DFT results

crystal  space group  method  result
Ca9(HTe)(OH)17  Cm, no. 8  r²SCAN+rVV10  magnetic moment per atom 0.00 μB/atom
Ca4MgTe3Se2  Cm, no. 8  DFT-r2SCAN  formation energy from the elements -1.85 eV atom⁻¹